- SrMg(CO3)2 [R-3]: r²SCAN, with faces that a learned potential relaxed and DFT didn't formation energy of a 5 nm nanoparticle from MLIP-relaxed slabs (no DFT relaxation) -2.267 eV/atom